{"compound": "Zn4TiO5", "space_group": "P21/c", "method": "r2SCAN+U", "ΔH_f [eV/atom]": -1.97}
{"compound": "AlB8", "space_group": "C2/m, no. 12", "method": "r²SCAN", "ΔH_f [eV/atom]": -0.02}
{"compound": "SrCuGaN2", "space_group": "P3m1, no. 156", "method": "r²SCAN", "ΔH_f [eV/atom]": -0.26}
{"compound": "AgGeSb2", "space_group": "Pm, no. 6", "method": "r2SCAN+rVV10", "ΔH_f [eV/atom]": 0.06}